Task: estimate the r2SCAN-L result for $\mathrm{V_{O}}^{0}$ (site 1 of 4) in tavorite LiNiSO$_4$F (32 atoms/cell).
Answer: total spin moment per cell 0.000 μB and largest atomic spin magnetic moment 1.681 μB

Task: estimate the r2SCAN meta-GGA result for $\mathrm{Te_{Br}}$ in H$_4$MnO$_2$Br$_2$ in C2/m, #12 (1 in every 8 substituted) (remark: not the ground state).
Answer: total spin moment per cell 19 μB and largest atomic spin magnetic moment 4.351 μB

Task: estimate the DFT (PBEsol) result for $\mathrm{Lu_{Ca}}$ in scheelite-type calcium molybdenum oxide (12.5% Lu substitution) (remark: doubtful: the moment doesn't fit the electron count, so bands are partly filled on this k-mesh).
Answer: total spin moment per cell 0.782 μB and largest atomic spin magnetic moment 0.143 μB

Q: What does r2SCAN meta-GGA give for Se substituting for Cl in LiBaInCl6 in P312 (5.56% Se)?
A: The total spin moment per cell is 1 μB and the largest atomic spin magnetic moment is 0.650 μB.

Q: What does r2SCAN meta-GGA give for Ba substituting for K in K2LiScCl6 in I4/m (1 in 10)?
A: The total spin moment per cell is 1 μB and the largest atomic spin magnetic moment is 0.173 μB.

Q: What does r2SCAN meta-GGA give for $\mathrm{In_{Ge}}$ in K$_2$CdGeO$_4$ in I$\bar{4}$, #82 (1 in every 4 substituted)?
A: The total spin moment per cell is 1 μB and the largest atomic spin magnetic moment is 0.174 μB.

Task: estimate the TPSS result for $\mathrm{V_{Na}}^{0}$ in cubic sodium wolframate (28 atoms/cell) (remark: doubtful).
Answer: total spin moment per cell 0.201 μB and largest atomic spin magnetic moment 0.080 μB

Q: What does r2SCAN meta-GGA give for $\mathrm{V_{Fe}}^{0}$ in lithium iron(II) phosphate in Cmcm, #63 (28 atoms/cell)?
A: The total spin moment per cell is 14 μB and the largest atomic spin magnetic moment is 4.026 μB.

Task: estimate the r2SCAN meta-GGA result for C substituting for P (site 1 of 2) in Al5P2As2Sb in R3m (1 in 8) (remark: doubtful: the moment doesn't fit the electron count, so bands are partly filled on this k-mesh).
Answer: total spin moment per cell 0.556 μB and largest atomic spin magnetic moment 0.065 μB

Q: What does rVV10 give for Li substituting for Sn in 2H-SnS2 in P-3m1 (1 in 9)?
A: The total spin moment per cell is 0.925 μB and the largest atomic spin magnetic moment is 0.113 μB.

Q: What does rVV10 give for a neutral Sn-on-Br antisite (2-fold site) in SnBr2 in P63/m (36-atom cell)?
A: The total spin moment per cell is 1 μB and the largest atomic spin magnetic moment is 0.225 μB.

Q: What does HLE16 give for $\mathrm{Pd_{Be}}$ in zincblende beryllium monosulfide in F$\bar{4}$3m, #216 (1 in every 27 substituted)?
A: The total spin moment per cell is 1.997 μB and the largest atomic spin magnetic moment is 0.793 μB.

Task: estimate the MS0 result for $\mathrm{Cs_{i}}^{0}$ in Cs$_3$CdCl$_5$ in I4/mcm, #140 (36 atoms/cell).
Answer: total spin moment per cell 1.002 μB and largest atomic spin magnetic moment 0.279 μB

Task: estimate the r2SCAN meta-GGA result for Ba substituting for K in Cs2KRhCl6 in Fm-3m (1 in 4).
Answer: total spin moment per cell 1 μB and largest atomic spin magnetic moment 0.260 μB

Q: What does DFT (PBEsol) give for $\mathrm{S_{Au}}^{0}$ (site 1 of 2) in Tl$_2$Au$_4$S$_3$ in Pmmn, #59 (36 atoms/cell)?
A: The total spin moment per cell is 0.949 μB and the largest atomic spin magnetic moment is 0.204 μB.

Q: What does BLYP give for $\mathrm{V_{Sb}}^{0}$ in ScZn$_2$SbO$_6$ in R3, #146 (40 atoms/cell)?
A: The total spin moment per cell is 5.001 μB and the largest atomic spin magnetic moment is 0.585 μB.

Q: What does PBEsol+SOC give for a neutral O vacancy (site 1 of 4) in UCu2P2O10 in C2/m (30-atom cell)?
A: The total spin moment per cell is 0.011 μB, the largest atomic spin magnetic moment is 0.580 μB and the maximum magnitude of the site-projected orbital moment is 0.058 μB.

Q: What does r2SCAN meta-GGA give for F substituting for O (site 4 of 4) in LaBiO4 in P21/c (1 in 16) (remark: doubtful: the moment doesn't fit the electron count, so bands are partly filled on this k-mesh)?
A: The total spin moment per cell is 0.502 μB and the largest atomic spin magnetic moment is 0.075 μB.

Task: estimate the DFT-LDA result for $\mathrm{Cd_{Al}}$ in CaTi2O4-type magnesium aluminium oxide (1 in every 20 substituted).
Answer: total spin moment per cell 1 μB and largest atomic spin magnetic moment 0.268 μB

Q: What does DFT (PBEsol) give for $\mathrm{O_{i}}^{0}$ in Sr$_2$GdRuO$_6$ in P2$_1$/c, #14 (40 atoms/cell) (remark: not the ground state; doubtful)?
A: The total spin moment per cell is 40 μB.

Task: estimate the DFT (PBEsol) result for $\mathrm{Fe_{Mn}}$ in potassium manganese trichloride in P$\bar{1}$, #2 (1 in every 6 substituted).
Answer: total spin moment per cell 1 μB and largest atomic spin magnetic moment 4.166 μB

Q: What does r2SCAN+rVV10 give for Fe substituting for Co in Rb2RhCo2S4 in Fmmm (1 in 8)?
A: The total spin moment per cell is 13 μB and the largest atomic spin magnetic moment is 2.312 μB.

Q: What does DFT (PBEsol) give for $\mathrm{Hg_{Al}}$ in KAg$_2$AlF$_6$ in R$\bar{3}$, #148 (1 in every 4 substituted)?
A: The total spin moment per cell is 1 μB and the largest atomic spin magnetic moment is 0.146 μB.

Task: estimate the r2SCAN+D3(BJ) result for a neutral P interstitial in AlPS4 in C2/m (48-atom cell).
Answer: total spin moment per cell 1 μB

Task: estimate the DFT-LDA result for $\mathrm{V_{Zn}}^{0}$ (site 3 of 3) in ScZn$_3$InO$_6$ in R3m, #160 (33 atoms/cell).
Answer: total spin moment per cell 1.974 μB and largest atomic spin magnetic moment 0.183 μB

Task: estimate the rVV10 result for Ru substituting for Ge in orthorhombic CuGeO3 in Pmma (12.5% Ru) (remark: not the ground state).
Answer: total spin moment per cell 6 μB and largest atomic spin magnetic moment 0.606 μB

Q: What does r2SCAN+rVV10 give for $\mathrm{W_{Sb}}$ in Sb$_2$Se$_2$Te in R$\bar{3}$m, #166 (1 in every 14 substituted)?
A: The total spin moment per cell is 3 μB and the largest atomic spin magnetic moment is 1.821 μB.

Q: What does r2SCAN meta-GGA give for $\mathrm{V_{As}}^{0}$ (site 3 of 4) in ordered InP$_{0.5}$As$_{0.5}$ in P3m1, #156 (48 atoms/cell) (remark: doubtful)?
A: The total spin moment per cell is 0.971 μB.

Task: estimate the DFT-LDA result for P substituting for S (site 1 of 7) in Hf2Zr2S7Se in P3m1 (1 in 28) (remark: doubtful).
Answer: total spin moment per cell 0.004 μB and largest atomic spin magnetic moment 0.001 μB

Task: estimate the DFT (PBEsol) result for a neutral Ga vacancy in GaAl2As3 in Cmc21 (72-atom cell) (remark: doubtful).
Answer: total spin moment per cell 0.489 μB and largest atomic spin magnetic moment 0.081 μB

Task: estimate the HSE06 hybrid DFT result for $\mathrm{Cr_{Al}}^{0}$ (next to 11 Al and 1 Cr) in CrAl$_8$ in I4/mmm, #139 (27 atoms/cell) (remark: doubtful).
Answer: total spin moment per cell 13.97 μB

Task: estimate the r2SCAN meta-GGA result for $\mathrm{V_{Mg}}^{0}$ (next to 12 Co and 4 Mg) in Mg$_3$HfCo$_8$ in P3m1, #156 (36 atoms/cell) (remark: doubtful).
Answer: total spin moment per cell 36.05 μB